Within r2SCAN, In₂Al₅As₄Bi₃ in R3m, No. 160 (-0.8% [1-100] uniaxial strain) (remark: without LO-TO splitting) is found to have a highest phonon wavenumber at q = 0 (without LO–TO splitting) of 363 cm^-1.
Within LDA, Bi₂BaO₄ in R-3m, No. 166 is found to have a calculated bandgap of 2.40 eV.